{"formula": "hydrogen-free a-SiOC containing 9 at.% carbon (Si42C10O64 cell)", "case": "reaction Si-O + HBr → Si-Br + H-O of one molecule with one Si-O bond, selected typical bond: 1.66 Å, target Si coordination: 3 O and 1 C, leaving O coordination: 2 Si, bond angle at that O: 129°, reported for the reaction's final state", "xc": "r²SCAN+rVV10", "remark": "the glass is a bond-switching model; the attacked bond doesn't fully break", "Si–O distance for the scissile bond (attacked to departing atom) [Å]": 1.87, "Si–Br distance (attacked atom to the molecule's Br) [Å]": 2.36, "internuclear distance r from the transferred H to the Br of the attacking molecule [Å]": 2.91, "separation between the departing oxygen and the hydrogen being transferred [Å]": 1.01}
{"formula": "O-covered Mo(110) (0.50 ML, threefold sites, 2×1)", "case": "C atom (in C3H8N; bonded to 2 H, N and C) of reacted Zr(NEtMe)4 (split into C9H24N3Zr (on Mo and O) and C3H8N (on Mo)), adsorption density 0.55 nm⁻²", "xc": "RPBE ΔSCF on r²SCAN+rVV10 geometries", "remark": "its lab check passed, but had no case like this; other products may be lower", "EB(C 1s) (EF = 0, calibrated to one experimental line) [eV]": 285.20}